DFT results

Bi2AuTl (space group No. 123) by PBE+SOC (remark: doubtful: the k-mesh, or the interpolation on it, may be too coarse) -> DOS within ~0.2 eV of EF 0.489 states/eV per atom, average vF 6.830 10⁵ m/s